Crystal, Symmetry, Case, Theory, Remark, Theoretical bandgap [eV], expt.
LaRhP, P63/mmc, "(11-20) surface, 6.1 Å film", GGA-PBEsol, -, 0.00, "bulk LaRhP (I41md): band gap 0 eV (a metal, no gap)"
NbMo4SSe9, "Cm, no. 8", -, mTASK, -, 0.00, -
YRuSn2, Cmcm, "(001) surface, 11.0 Å film", GGA-PBEsol, -, 0.00, -
MgNi4P2, "R-3m, no. 166", "(11-20) surface, 3.8 Å thick layer", HSE06, -, 0.00, -
Mo4ReS8Se2, Cm, "sheet, 1 layer", r²SCAN+D3(BJ)+SOC, -, 0.00, -
Y2Ge2O7, P43212, -, LAK, -, 4.94, -
PdAl3, "Pnma, no. 62", "(100) surface, 10.1 Å thick layer", HSE06, -, 0.00, -
RhCo2Pt, -, "(100) surface slab, thickness ≈ 7 Å, Ni substituted for the outermost Co", HISS, -, 0.00, -
Ru5Rh, -, "(100) surface slab, ~12 Å thick ({10-11} of the parent hexagonal lattice), outermost Ru replaced by Ag", HISS, -, 0.00, -
Mg2Rh3Si, "Cmmm, no. 65", -, HSE06, -, 0.00, -
LiLuSTe, "P3m1, no. 156", -, HISS+SOC, -, 2.48, -
Na3CrO4, "I-42m, no. 121", "(100) surface, 10.0 Å thick layer", r²SCAN, doubtful, 0.00, -